First-principles data

compound & case & functional & remark & ε(0/-1) relative to the valence band maximum of bixbyite In$_2$O$_3$ [eV] \\
\hline
interstitial H defect in the near-interface region of an amorphous Al$_2$O$_3$/bixbyite In$_2$O$_3$(001) stack & depth of 4.9 Å in amorphous Al$_2$O$_3$ from interface 2, 1 O neighbor(s) in charge state +1, 2 Al neighbor(s) in charge state -1 & TASK & one site in one model; a metastable level in HSE06; its depth differs with its charge; the same calculation in HSE06 missed its lab check & 1.63 \\